First-principles data

InYRbCsO₄ [#10]
functional: r2SCAN
electron effective mass m*: 0.34 m_e

LiNaTe [#129]
functional: PBEsol
remark: doubtful
directionally averaged hole effective mass (harmonic mean): 0.459 m_e

NiCo₃ScMg [#160]
functional: PBEsol
net magnetization: 0.54 μB per atom

MgSr₂BaSi₂O₈ [#164], using the BaCa₂MgSi₂O₈ cell parameters
functional: HSE06
avg. NN distance rNN: 1.821 Å
mean bond length between the Sr site and its 4 nearest neighbours: 2.612 Å

titanium(II) oxide [#189], (101̄0) plane strained biaxially by -2.4%
functional: HSE06
lowest zone-center optical phonon frequency (negative if imaginary): 268.8 cm⁻¹

GaAlIn₂B₂N₆ [#1]
functional: LDA
remark: doubtful: it includes the strain energy of another functional's geometry
E_form: -0.98 eV/atom

NiCaBa [#11], -1% uniaxial deformation along [100]
functional: SevenNet-0 (machine-learned potential)
remark: doubtful: it relaxed to a cell whose proportions differ from the given one's by over 8%
lowest zone-center optical phonon frequency (negative if imaginary): -67.47 cm⁻¹

Sn₅Ge₂Si₃ [#44], (100) plane strained biaxially by -1.6%
functional: HSE06
electronic density of states near the Fermi level (within about 0.2 eV): 0.038 states/eV per atom
energy relative to the unstrained structure: 5.952 meV per atom
mean in-plane stress (negative in compression): -2.125 GPa

GaBAs₂ [#160], at 5 gigapascals
functional: M08-SO
calculated direct band gap: 3.508 eV

monoclinic fergusonite lutetium orthoniobate, (001) plane strained biaxially by -1%
functional: PET-MAD-S 1.6 (machine-learned potential)
remark: without LO-TO splitting
ω_max(Γ): 792 cm⁻¹

ReTaS₂Se₂ [#156]
functional: HSE06+D3(BJ)
calculated band gap: 0.00 eV

VNb₂Zr₂N₅ [#156]
functional: r2SCAN
e-ph resistivity at 300 K (I ∥ ab): 30.04 micro-ohm cm
ρc (phonon-limited, 300 K): 203.6 micro-ohm cm
electron-phonon coupling parameter: 0.393
electronic mean free path at T = 300 K: 5.934 nm

potassium hexafluorotantalate(V) [#225], using the RbTaF₆ cell parameters
functional: PET-MAD-S 1.6 (machine-learned potential)
remark: without LO-TO splitting
ω_max(Γ): 668 cm⁻¹

ZnPd₃CuHf [#160]
functional: PET-OMat-S (machine-learned potential)
lowest zone-center optical phonon frequency (negative if imaginary): -74.16 cm⁻¹

Zn₄SrBaO₆ [#12]
functional: r2SCAN
calculated band gap: 1.99 eV

MgLa₂Ca [#123], using the CaLa₂Zn cell parameters
functional: r2SCAN
product of resistivity and electron mean free path in the ab plane: 24.95 10⁻¹⁶ Ω m²
c-axis resistivity–mean free path product: 23.54 10⁻¹⁶ Ω m²

Rh₄FeGe₃ [#123], using the FeCo₄Ge₃ cell parameters
functional: HSEsol
net magnetization: 0.49 μB per atom

GeInSbSe [#156]
functional: HSE06+D3(BJ)
calculated band gap: 0.39 eV

SiGe₃ [#166]
functional: GFN1-xTB (tight binding)
V/N: 23.7 Å^3/atom

BiAg₄K₂As [#25]
functional: PET-MAD-S 1.6 (machine-learned potential)
remark: without LO-TO splitting
ω_max(Γ): 163 cm⁻¹

rocksalt strontium monoxide, sheared by +3.6% between the [001] and [110] axes
functional: r2SCAN
calculated direct band gap: 3.808 eV
observed: unstrained SrO (NaCl type, Fm-3m): smallest direct gap = 5.79 eV (single crystal, 2 K, direct gap at X point)

ScInSe2O6F2 [Pm]
functional: PBEsol
lowest zone-center optical phonon frequency (negative if imaginary): 60.28 cm⁻¹
relative permittivity εr (electronic contribution, averaged over directions): 3.445
mean long-wavelength refractive index: 1.856

AgK₂NaO₂ [#139]
functional: LDA
remark: doubtful: it includes the strain energy of another functional's geometry
E_form: -1.08 eV/atom

Ag2MgGeS2Se2 [Fmm2]
functional: mBJ
remark: doubtful
directionally averaged hole effective mass (harmonic mean): 0.982 m_e